{"formula": "NbSi3C2Ge2", "sg": "Amm2, No. 38", "xc": "PBEsol", "electronic DOS in a window of about ±0.2 eV centered on the Fermi energy [states/eV per atom]": 0.331}
{"formula": "ZrTiS3O", "sg": "Amm2, No. 38", "case": "lattice fixed to that of HfZrS3O", "xc": "r2SCAN", "remark": "doubtful", "electronic DOS in a window of about ±0.2 eV centered on the Fermi energy [states/eV per atom]": 0.050}
{"formula": "Bi4Au", "sg": "Ccce, No. 68", "xc": "revPBE", "remark": "doubtful", "electronic DOS in a window of about ±0.2 eV centered on the Fermi energy [states/eV per atom]": 0.378}
{"formula": "CuFeY", "sg": "Imma, No. 74", "case": "+2% equibiaxial strain in (001)", "xc": "PBE", "electronic DOS in a window of about ±0.2 eV centered on the Fermi energy [states/eV per atom]": 1.270, "spin polarisation near the Fermi level [%]": -52.89, "largest local spin magnetic moment μ_spin [Bohr magnetons]": 1.890, "E_strained − E_unstrained [meV/atom]": 4.585, "average of the two in-plane principal stresses (tension taken as positive) [GPa]": 1.954}
{"formula": "Co3Pd3FeMn", "sg": "P2/m, No. 10", "case": "+3% equibiaxial strain in (010)", "xc": "PBEsol", "electronic DOS in a window of about ±0.2 eV centered on the Fermi energy [states/eV per atom]": 0.934, "spin polarisation near the Fermi level [%]": -52.54, "largest local spin magnetic moment μ_spin [Bohr magnetons]": 3.326, "E_strained − E_unstrained [meV/atom]": 11.56, "average of the two in-plane principal stresses (tension taken as positive) [GPa]": 4.417}
{"formula": "CrBaSTe", "sg": "Pmm2, No. 25", "xc": "PBEsol", "electronic DOS in a window of about ±0.2 eV centered on the Fermi energy [states/eV per atom]": 0.301, "spin polarisation near the Fermi level [%]": 99.48, "largest local spin magnetic moment μ_spin [Bohr magnetons]": 3.306}
{"formula": "VReS2Te2", "sg": "P-6m2", "case": "-1.5% biaxial strain in the (0001) plane", "xc": "PBE+D3(BJ)", "electronic DOS in a window of about ±0.2 eV centered on the Fermi energy [states/eV per atom]": 0.494, "E_strained − E_unstrained [meV/atom]": 5.893, "average of the two in-plane principal stresses (tension taken as positive) [GPa]": -3.329}
{"formula": "Al2CuAgNi2", "sg": "Amm2, No. 38", "case": "+2.4% equibiaxial strain in (001)", "xc": "AM05", "electronic DOS in a window of about ±0.2 eV centered on the Fermi energy [states/eV per atom]": 0.397, "E_strained − E_unstrained [meV/atom]": 15.26, "average of the two in-plane principal stresses (tension taken as positive) [GPa]": 6.169}
{"formula": "SnHfSe4", "sg": "P2/m, No. 10", "case": "at a pressure of 4 GPa", "xc": "PBE", "electronic DOS in a window of about ±0.2 eV centered on the Fermi energy [states/eV per atom]": 0.192}
{"formula": "Ni2SeS", "sg": "P-6m2, No. 187", "case": "strained +5.4% in shear between [1-100] and [0001]", "xc": "RPBE", "remark": "doubtful: the average over energy may be far from the value at the Fermi level itself, and can even change the other way", "electronic DOS in a window of about ±0.2 eV centered on the Fermi energy [states/eV per atom]": 0.686}
{"formula": "VMoC2", "sg": "P4/mmm", "xc": "optB88-vdW", "electronic DOS in a window of about ±0.2 eV centered on the Fermi energy [states/eV per atom]": 0.581, "average Fermi velocity [10⁵ m/s]": 5.199}
{"formula": "TiRuO4", "sg": "Cmmm, No. 65", "xc": "LDA", "electronic DOS in a window of about ±0.2 eV centered on the Fermi energy [states/eV per atom]": 0.630, "spin polarisation near the Fermi level [%]": -33.76, "largest local spin magnetic moment μ_spin [Bohr magnetons]": 0.668}